Crystal  Symmetry  Case  Method  Cell volume per atom [Å³ per atom]
monoclinic KSePS  Cc  -  AM05  31
orthorhombic ordered LuScS₂Br₀.₅Cl₁.₅  Fmm2  -  rVV10  25
B5N4As  Imm2  -  HSE06  7
monoclinic NaIn₂GaCl₄ (sodium indium gallium chloride)  P2/m  -  MACE-MPA-0 (machine-learned potential)  30
LiNbPtZn  F-43m  -  LDA  14
orthorhombic ordered W₀.₇₅Mo₁.₂₅Ta  Imm2  -  SG4  16
Ga3BP4  P-4m2  -  MACE-MPA-0 (machine-learned potential)  18
Sr2ZrTiO6  C2/m  -0.8% biaxial strain in the (001) plane  r2SCAN  13
monoclinic BaO₄ (barium oxide)  C2/c  -  HSE06  14
monoclinic TaPt₅ intermetallic  C2/m  (001) in-plane biaxial strain of +3%  r2SCAN+SOC  16
tetragonal Pd₄CuIn₃ intermetallic  P4/mmm  -  r2SCAN+SOC  16
rhombohedral Li₄SrSb₂ (lithium strontium antimonide)  R3̄m  -  r2SCAN+rVV10  23